Calculated properties

barium gold antimonide Ba₃Au₄Sb₄ (C2/m); r2SCAN+rVV10; average volume per atom 28.9 Å^3/atom
Er2ZnS4 (Pnma); r2SCAN meta-GGA; electron m* (∥ b) 0.37 m_e; electron effective mass along a 0.69 m_e; electron effective mass along the c axis 2.2 m_e
Ti₃GeO₇ (P2₁/m); r2SCAN+U; b-axis hole mass mh,b 1.2 m_e; hole effective mass along a 2.7 m_e
Zr2TiAuC (P4/mmm); r2SCAN meta-GGA; spectral reflectance R(λ) at 450 nm 49 %; spectral reflectance R(λ) at 550 nm 48 %; spectral reflectance R(λ) at 633 nm 48 %; spectral reflectance R(λ) at 650 nm 49 %
ZrCo₂Pt intermetallic (P4/mmm); r2SCAN meta-GGA; density of states at the Fermi level with spin-orbit coupling 0.50 per eV per atom; E_coh with spin-orbit coupling 5.45 eV/atom
low-temperature argyrodite Ag₈SnSe₆; r2SCAN meta-GGA; average Ag Bader charge 0.30 e; average Sn Bader charge 1.29 e; average Se Bader charge -0.62 e
CsH₂SI (Pmma); r2SCAN+rVV10; electron effective mass m* 0.52 m_e
indium chromium oxide InCrO₃ (Pnma); r2SCAN+U shifted to the HSE06 gap; long-wavelength refractive index 2.18; optical dielectric constant 4.74; n at 589 nm 2.24; double refraction at long wavelengths 0.024; Δn at 589 nm 0.018; Abbe number Vd 26
scandium titanium silicide Sc₂Ti₃Si₄ (P2₁/c); r2SCAN meta-GGA; imaginary part of the dielectric constant due to interband transitions at 3 eV 14; imaginary part of the dielectric constant due to interband transitions at 5 eV 9.4
TaVMn2 (Pmma); r2SCAN meta-GGA; electronic DOS at the Fermi energy 0.51 per eV per atom
actinium americium nitride AcAmN₂ (R3̄m); r2SCAN meta-GGA; ρλ along the worst axis 65.6 ×10⁻¹⁶ Ω m²; degree of transport spin polarisation 87 %
K2OsCl4F2 (I4/mmm); r2SCAN+rVV10; separation of the two highest valence bands in the VBM spin channel 0.50 eV
La2TiPd3Sb4 (P-4m2); r2SCAN meta-GGA; magnitude of CQ(Ti) 21.7 MHz; highest nuclear quadrupole resonance frequency of titanium 4.65 MHz
rubidium sodium cerium chloride Rb₂NaCeCl₆ (Fm3̄m); r2SCAN+U; separation of the two highest valence bands in the VBM spin channel 2.30 eV; energy spacing ΔE between the α- and β-spin valence-band tops 2.31 eV
KCaBr₂Cl (Cmcm); HSE06 hybrid DFT; calculated smallest valence-to-conduction band separation at the same k-point 6.00 eV; calculated electronic band gap Eg with SOC included 5.88 eV
SrMgAu2Si (I-4m2); r2SCAN meta-GGA; ΔHf -0.58 eV/atom